DFT results

[ωB97M-V/SMD//B3LYP-D4] second intermediate in the aqueous cleavage of the Ga-As bond of Ga(OH)2(H2O)-AsH2 (a cluster model of GaAs) by acetic acid, 3 further explicit waters, etchant at 1 mol/L, a path on which the metal first binds the new group; at this point: with the bond whole and a new group other than water on the metal: Ga-As Wiberg bond order (bond to the leaving group) = 0.41, intrinsic atomic orbital charge on the central Ga = 1.23 e, intrinsic atomic orbital charge on the leaving As = 0.28 e